First-principles data

With r2SCAN, we obtain for ScTiBe10 (space group P6/mmm, No. 191) a phonon-limited resistivity at 300 K along the best direction in r2SCAN of 17.41 μΩ cm, a ratio of the highest to the lowest resistivity by direction in r2SCAN of 1.41, a phonon-limited resistivity at 77 K by Ziman's formula in r2SCAN of 1.87 μΩ cm, a rise of the phonon-limited resistivity with temperature at 300 K of 0.451 % per K, a Drude lifetime of the electrons at 300 K in r2SCAN of 14.7 fs and a plasma energy in r2SCAN of 3.93 eV.
With r2SCAN, we obtain for MgNi (space group P4/mmm) a phonon-limited resistivity at 300 K along the best direction in r2SCAN of 3.07 μΩ cm, a ratio of the highest to the lowest resistivity by direction in r2SCAN of 1.72, a phonon-limited resistivity at 77 K by Ziman's formula in r2SCAN of 0.72 μΩ cm, a rise of the phonon-limited resistivity with temperature at 300 K in r2SCAN of 0.362 % per K, a Drude lifetime of the electrons at 300 K in r2SCAN of 33.9 fs and a plasma energy in r2SCAN of 5.82 eV.
Calculations on Ca2Cu3Zn8Al6 (space group R-3m, No. 166) with r2SCAN yield a phonon-limited resistivity at 300 K along the best direction in r2SCAN of 14.28 μΩ cm, a ratio of the highest to the lowest resistivity by direction in r2SCAN of 1.03, a phonon-limited resistivity at 77 K by Ziman's formula in r2SCAN of 2.04 μΩ cm, a rise of the phonon-limited resistivity with temperature at 300 K in r2SCAN of 0.374 % per K, a Drude lifetime of the electrons at 300 K in r2SCAN of 18.0 fs and a plasma energy in r2SCAN of 4.32 eV.
With r2SCAN, we obtain for HfPd2Ag3 (space group P4/mmm, No. 123) a phonon-limited resistivity at 300 K along the best direction in r2SCAN of 11.80 μΩ cm, a ratio of the highest to the lowest resistivity by direction in r2SCAN of 2.53, a phonon-limited resistivity at 77 K by Ziman's formula in r2SCAN of 2.88 μΩ cm, a rise of the phonon-limited resistivity with temperature at 300 K in r2SCAN of 0.348 % per K, a Drude lifetime of the electrons at 300 K in r2SCAN of 21.9 fs and a plasma energy in r2SCAN of 3.89 eV.